Simulation summary

r2SCAN run on Mn3Co4Ga [I4/mmm] finished: high-frequency edge of the phonon DOS = 328 cm^-1, ⟨ω_ph⟩ = 225 cm^-1, θ_D (from mean phonon frequency) = 431 K, widest gap in the phonon density of states = 0 cm^-1, zero-point energy = 41.8 meV atom⁻¹, specific heat at constant volume at 298 K = 0.383 J/g·K